Computed values

DFT (r2SCAN) gives the CsCl-type RuAl Σ3 (112)[11̄0] symmetric tilt boundary with Ni replacing Ru (solute coverage of 4.59 nm⁻²) (remark: the solute's site lies off the boundary plane; the solute changed the boundary's structure) a shortest Ni-Al distance of 2.54 Å, a shortest Ni-Ru distance of 2.57 Å, a Bader charge of the Ni solute of -0.75 e and an expansion normal to the boundary, relative to the clean one of -0.08 Å.
DFT (r2SCAN) predicts that Ni substituting for Al at the Σ5 (210)[001] symmetric tilt grain boundary in L12 Al₃Sc (solute coverage of 0.89 nm⁻²) has a shortest Ni-Al distance of 2.40 Å and an expansion normal to the boundary, relative to the clean one of -0.10 Å.
DFT (r2SCAN) gives nickel monoaluminide (space group Pm3̄m) ([111] tensile test under a steady hydrostatic tensile preload of 2 GPa, otherwise free to deform, stress and strain zeroed after preloading) (remark: past the first instability in r2SCAN) a shortest Ni-Al distance (among the unstrained crystal's neighbours, at the highest stress) of 2.46 Å, a longest Ni-Al distance (among the unstrained crystal's neighbours, at the highest stress) of 3.11 Å, a shortest Ni-Ni distance (among the unstrained crystal's neighbours, at the highest stress) of 3.05 Å, a longest Ni-Ni distance (among the unstrained crystal's neighbours, at the highest stress) of 3.05 Å, a shortest Al-Al distance (among the unstrained crystal's neighbours, at the highest stress) of 3.05 Å and a longest Al-Al distance (among the unstrained crystal's neighbours, at the highest stress) of 3.05 Å.